First-principles data

dissociation of adsorbed CO2 into adsorbed CO and O on O-precovered Ru(0001) (9.8 O atoms per nm²), 1.02 nm² cell by optB88-vdW//rev-vdW-DF2 (remark: the same calculation in rev-vdW-DF2 missed its lab check on clean surfaces' barriers; it binds differently on the clean surface) -> transition-state energy relative to that on the clean surface, both referenced to the gas phase 0.84 eV
reaction MoH2Cp2* + O* → MoH2(cyclo[CCHCHCHCH])(Cp)* + OH* on Mo(110) precovered with 11.4 O per nm², 1.75 nm² cell by optB88-vdW//rev-vdW-DF2 (remark: the same calculation in rev-vdW-DF2 missed its lab check on clean surfaces' barriers; the layer has a lower arrangement that the search missed; the layer rearranges into a higher form than its reference, and a lower one may exist; it binds differently on the clean surface; the clean surface's cell may differ in width) -> transition-state energy relative to that on the clean surface, both referenced to the gas phase 3.25 eV
reaction Ni(acac)2* → Ni(CH3C(O)CC(CH3)O)(acac)* + H* on Al/Ni-terminated NiAl(110) precovered with 21.9 Ni per nm², 1.64 nm² cell, acac: acetylacetonate by r²SCAN+rVV10//rev-vdW-DF2 (remark: the same calculation in rev-vdW-DF2 missed its lab check on clean surfaces' barriers; the surface itself rearranges; may include the slab's own magnetism; the program warned about an electronic state; it binds differently on the clean surface) -> transition-state energy relative to that on the clean surface, both referenced to the gas phase -2.25 eV
RhF* → Rh* + F* on B-precovered Rh(111) (23.8 B/nm²), 1.01 nm² cell by RPBE//rev-vdW-DF2 (remark: the layer has a lower arrangement that the search missed; the saddle has no imaginary mode on a rigid slab; the surface itself rearranges; counts from the reactant's rearranged layer) -> transition-state energy relative to that on the clean surface, both referenced to the gas phase -2.51 eV
decomposition of NH3* into NH2* and H* over Ir(111) with MeCp preadsorbed at 1.2 × 10¹⁴ cm⁻², 1.61 nm² cell by RPBE//rev-vdW-DF2 (remark: the clean surface's cell may differ in width) -> transition-state energy relative to that on the clean surface, both referenced to the gas phase 0.15 eV
Al(CH3)2ClI* → Al(CH3)2Cl* + I* on Al-terminated θ-CuAl2(001) with 8.2 Cl/nm² preadsorbed, 1.46 nm² cell by r²SCAN+rVV10//rev-vdW-DF2 (remark: the same calculation in rev-vdW-DF2 missed its lab check on clean surfaces' barriers; the surface itself rearranges; the layer rearranges into a higher form than its reference, and a lower one may exist; only an estimate, as no saddle converged; it binds differently on the clean surface) -> transition-state energy relative to that on the clean surface, both referenced to the gas phase 1.93 eV
SiH2Cl2(ads) → SiH2Cl(ads) + Cl(ads) on TiSi2(111) (C54 phase, Si termination, Si precoverage 8.8 nm⁻²), 1.36 nm² cell by rev-vdW-DF2 (remark: this method missed its lab check on clean surfaces' barriers; it binds differently on the clean surface; the clean surface's value is doubtful) -> transition-state energy relative to that on the clean surface, both referenced to the gas phase 0.77 eV
reaction Ni(CH2CHCH2)(Cp)* → Ni(cyclo[CCHCHCHCH])(CH2CHCH2)* + H* on Si-terminated NiSi2(111) precovered with 5.2 I per nm², 1.15 nm² cell by r²SCAN+rVV10//rev-vdW-DF2 (remark: the same calculation in rev-vdW-DF2 missed its lab check on clean surfaces' barriers; the surface itself rearranges; DFT didn't follow the whole path; it binds differently on the clean surface) -> transition-state energy relative to that on the clean surface, both referenced to the gas phase 1.93 eV
reaction RuCp2* → Ru(cyclo[CCHCHCHCH])(Cp)* + H* on Al-terminated RuAl(100) precovered with 22.3 Ru per nm², 1.61 nm² cell by RPBE//rev-vdW-DF2 (remark: the barrier may be far too high, as the path may not begin at the reactant's lowest pose; the program warned about an electronic state; the search may have missed a lower arrangement of the layer; it binds differently on the clean surface) -> transition-state energy relative to that on the clean surface, both referenced to the gas phase -3.22 eV
fragmentation of surface-bound Ni(PF3)4 into surface-bound Ni(PF3)3 and PF3 on NiSi(111) with Ni/Si termination and a pre-existing Si adlayer of 13.0 atoms nm⁻², 1.54 nm² cell by r²SCAN+rVV10//rev-vdW-DF2 (remark: the same calculation in rev-vdW-DF2 missed its lab check on clean surfaces' barriers; the surface itself rearranges; the search may have missed a lower arrangement of the layer; the clean surface was searched harder than the layer; the clean surface's cell may differ in width; it binds differently on the clean surface) -> transition-state energy relative to that on the clean surface, both referenced to the gas phase -0.06 eV
reaction Mo((CH3)3CN)2(N(CH3)2)2* → Mo((CH3)3CN)2(N(CH3)2)* + N(CH3)2* on Si-terminated tetragonal MoSi2(112) precovered with 15.7 Si per nm², 1.65 nm² cell by rev-vdW-DF2 (remark: this method missed its lab check on clean surfaces' barriers; the surface itself rearranges; the layer rearranges into a lower form than its reference; the search may have missed a lower arrangement of the layer; the layer is metastable; the clean surface was searched harder than the layer; it binds differently on the clean surface) -> transition-state energy relative to that on the clean surface, both referenced to the gas phase 0.29 eV